First-principles data

When RhCu5 in Cmmm is calculated with r2SCAN+SOC, the ΔEf is 0.01 eV/atom.